## Fr4MnSb2Cl12 [R-3m, no. 166]
r²SCAN+U+rVV10 results
separation of the two highest valence bands in the VBM spin channel: 0.22 eV